DFT results

[r²SCAN] zincblende Si₀.₅Sn₀.₅ (remark: doubtful: it includes the strain energy of another functional's geometry): formation energy per atom = 0.1 eV atom⁻¹
[r²SCAN] orthorhombic Bi₂TiFeO₆ [Amm2, #38]: a = 7.244 angstrom, unit-cell edge length b = 6.203 angstrom, lattice constant c = 6.378 angstrom, mass density = 7.158 g cm⁻³, mean nearest-neighbor separation = 1.927 angstrom
[PET-OMat-S (machine-learned potential)] rhombohedral NiCrO₃ [R3, #146] (remark: doubtful; without LO-TO splitting): highest optical phonon frequency at Γ = 571 cm^-1
[r2SCAN+D4] rhombohedral BiSbSTe₂ [R3m, #160], +2% biaxial strain in the (0001) plane: hole effective mass mh* harmonically averaged over directions = 0.678 m₀, ΔE vs. the undeformed cell = 5.893 meV/atom, mean in-plane stress σ∥ (positive = tensile) = 1.517 GPa